monoclinic HfO2 in P21/c, La on Hf's site next to interstitial H, charge -2, C1 symmetry | HSE06 at r²SCAN's lattice | mean distance from H to 2 Hf neighbours (for the defect's H, 96-site cell, one k-point) 2.081 Å